DFT results

We ran DFT-PBEsol on TiSi [Cmmm] and found that its electronic density of states near the Fermi level (within about 0.2 eV) is 0.540 states/eV per atom, its average Fermi velocity is 4.404 10⁵ m/s, its Voigt–Reuss–Hill shear modulus is 60.00 GPa, its Hill-averaged Young's modulus is 158.1 GPa, its Poisson's ratio from the Hill-averaged bulk and shear moduli is 0.317 and its polycrystalline longitudinal sound velocity is 7.080 km s⁻¹. Measurements on TiSi (Pnma) find a Young's modulus of 214.84 GPa.
We ran PW91 on RuNiAl3 [I4mm] and found that its electronic density of states near the Fermi level (within about 0.2 eV) is 0.319 states/eV per atom.
When Ir3Ga [Pm-3m] is calculated with MS2, the electronic density of states near the Fermi level (within about 0.2 eV) is 1.122 states/eV per atom and the average Fermi velocity is 3.031 10⁵ m/s.
When Fe2NiNO [I4mm] (-2.4% biaxial strain parallel to (100), zero out-of-plane strain) is calculated with DFT-PBE, the electronic density of states near the Fermi level (within about 0.2 eV) is 0.875 states/eV per atom, the spin polarisation of the electronic states near the Fermi level is -45.80 %, the largest atomic spin magnetic moment is 3.362 Bohr magnetons, the strain energy is 16.22 meV/atom and the average in-plane stress (tensile positive) is -10.77 GPa.
When a two-dimensional (2D) nanosheet of ordered ZrTa0.5Nb0.5S2Se2 (+1.5% equibiaxial in-plane strain) is calculated with DFT (LDA) (remark: doubtful), the electronic density of states near the Fermi level (within about 0.2 eV) is 0.554 states/eV per atom.
When Zr2Nb2WRe [C2/m] is calculated with WC, the electronic density of states near the Fermi level (within about 0.2 eV) is 0.627 states/eV per atom.
When NaPt3Al [P6/mmm] is calculated with DFT-PBEsol, the electronic density of states near the Fermi level (within about 0.2 eV) is 0.343 states/eV per atom.
When face-centered cubic platinum is calculated with WC, the electronic density of states near the Fermi level (within about 0.2 eV) is 1.791 states/eV per atom and the average Fermi velocity is 4.347 10⁵ m/s.
We ran TPSS on WVGe2 [Pmm2] and found that its electronic density of states near the Fermi level (within about 0.2 eV) is 0.738 states/eV per atom and its average Fermi velocity is 3.865 10⁵ m/s.
We ran DFT (LDA) on MoPtNiAl3 [Amm2] (uniaxial strain ε = +2.4% along [100]) and found that its electronic density of states near the Fermi level (within about 0.2 eV) is 0.604 states/eV per atom.
When rock-salt mercury sulfide [Fm-3m] is calculated with PBE+SOC, the electronic density of states near the Fermi level (within about 0.2 eV) is 0.445 states/eV per atom and the average Fermi velocity is 5.540 10⁵ m/s.
We ran DFT (LDA) on CuSn4 [Ccce] (under biaxial strain of +2% in the (001) plane) (remark: doubtful) and found that its electronic density of states near the Fermi level (within about 0.2 eV) is 0.410 states/eV per atom.
When TaCrCN [R3m] is calculated with AM05 (remark: doubtful), the electronic density of states near the Fermi level (within about 0.2 eV) is 0.387 states/eV per atom and the spin polarisation of the electronic states near the Fermi level is 3.49 %.
We ran rSCAN on KWN2F [P4/mmm] and found that its electronic density of states near the Fermi level (within about 0.2 eV) is 0.320 states/eV per atom.
When Ti2Sn [P63/mmc] (under biaxial strain of +1% in the (0001) plane) is calculated with TPSS (remark: doubtful), the electronic density of states near the Fermi level (within about 0.2 eV) is 0.585 states/eV per atom.
When YRuB [P-62m] is calculated with DFT-PBE (remark: doubtful), the electronic density of states near the Fermi level (within about 0.2 eV) is 0.734 states/eV per atom.